PrCu2Ge2 (I4/mmm): theory against experiment

Lattice constant a: measured: 4.154 Å (CeAl2Ga2 type) | calculated: PBEsol 4.08 Å
Lattice constant c: measured: 10.206 Å (CeAl2Ga2 type) | calculated: PBEsol 10.16 Å